Computed values

According to OFR2, ordered Na0.5Li0.5RuO2 (#43) (remark: doubtful: it includes the strain energy of another functional's geometry) has an energy of mixing from LiRuO2 and NaRuO2 in the Pnnm structure of 3.807 meV/atom.